{"formula": "tetragonal Ti2Ir6B", "sg": "P4/mmm", "xc": "DFT-r2SCAN", "electrons per atom (filled shells, Ti 3d)": 2.8, "band centre from the Fermi level (filled shells, Ti 3d) [eV]": -3.01, "electrons per atom (filled shells, Ir 5d)": 7.9, "band centre from the Fermi level (filled shells, Ir 5d) [eV]": -3.77, "electrons per atom (filled shells, B 2p)": 2.6, "band centre from the Fermi level (filled shells, B 2p) [eV]": -6.55}